First-principles data

NiAgAl3 in I4mm, Zn substituting for Al (next to 4 Ag and 8 Al), 1 in 15; SG4; near-Fermi-level density of states (DOS, window half-width ≈ 0.4 eV): 0.399 states/eV per atom
magnesium cadmium mercury telluride (Mg2CdHgTe4) in #156, Bi(Hg) center, 1/4 substitution; GGA-PBEsol (remark: doubtful: the moment doesn't fit the electron count, so bands are partly filled on this k-mesh); cell spin magnetic moment: 0.667 Bohr magnetons; largest on-site spin moment: 0.213 Bohr magnetons
platinum bismuth selenide (Pt3Bi2Se2) in #199, Te(Se) center, 1/8 substitution; HSE; near-Fermi-level density of states (DOS, window half-width ≈ 0.4 eV): 0.203 states/eV per atom
Ta2AgAl3 in P63/mmc, neutral Ag vacancy, 36-atom cell; r²SCAN; near-Fermi-level density of states (DOS, window half-width ≈ 0.4 eV): 0.271 states/eV per atom